Calculated properties

the third transition state in the aqueous cleavage of the Sc-N bond of Sc(OH)F(H2O)-NHSc(OH)2(H2O) (a cluster model of ScN) by HF2⁻ (3 further explicit waters, etchant at 1 mol/L, a path on which the metal first binds the new group; at this point: Sc-N breaks and H transfer) was studied in B3LYP-D4/C-PCM, where its Sc–N distance to the leaving group equals 2.538 Å and its absolute value of the imaginary frequency equals 1060 cm-1. Within ωB97X-D3(BJ), the reactant complex of the gas-phase protolysis Sc(N(CH3)2)3 + HI → Sc(N(CH3)2)2I + HN(CH3)2 (2S+1 = 1) is found to have a Sc-N internuclear distance for the bond broken in going from reactants to products of 2.03 Å, a MBO of the Sc–N bond that breaks in the reaction of 0.80, a H-I internuclear distance for the bond broken in going from reactants to products of 1.62 Å, a MBO of the H–I bond that breaks in the reaction of 0.95, a Sc–I separation for the bond created by the reaction of 2.91 Å and a MBO(Sc–I) for the bond formed during the reaction of 0.38.